DFT results

r2SCAN+rVV10 predicts that ZnBe3Se4 (I-42m) has a density of 4.61 g/cc, an energy above the convex hull of competing phases of 13 meV per atom and an E_coh per atom of 3.91 eV/atom.

G₀W₀@r2SCAN, before the exciton gives Mg4ZnO5 (I4/m) a one-shot GW bandgap before subtracting the exciton binding energy of 6.26 eV.

r2SCAN gives interstitial Al in Ta3Ge (P42/n) a binding energy Eb of one inserted Al atom of -3.35 eV, an insertion voltage for a single Al atom of -1.12 V, an excess volume of the cell with one added Al atom over the pristine cell of 18.0 Å3 and a change in total magnetization of the cell upon insertion of one Al atom of 0.00 μ_B.

r2SCANh gives Zr3GeMo8O32 (C2, No. 5) (spin-paired calculation) an enthalpy of formation of -2.3 eV/atom.

r2SCAN gives CaV3O8 (C2/m, No. 12) a density of 3.34 g/cc, an energy above the convex hull of competing phases of 23 meV per atom and an E_coh per atom of 5.99 eV/atom.

r2SCAN predicts that LaTa2O6 (C2/m, No. 12) has a magnetic moment per atom of 0.0 μB/atom.

r2SCAN predicts that TiAlSi (Cmcm, No. 63) has an average formation energy E_f for a vacancy set of 1.66 eV.

r2SCAN gives melilite-type Ba2MgGe2O7 (201) a surface energy per unit area of 1.0 J m-2.

r2SCAN predicts that ordered Cd0.2Zn0.8O (101) (I-4m2, No. 119) (remark: may be polar) has a surface energy per unit area of 1.2 J m-2.

r2SCAN gives Nd5Ir2Pb (I4/mcm) an average volume per atom of 28 Å^3/atom.

r2SCAN+U gives Y3U2O10 (C2/m) an average volume per atom of 13 Å^3/atom.

r2SCAN predicts that V12Mo24AlC24 (R-3) (no spin) has an average volume per atom of 11 Å^3/atom.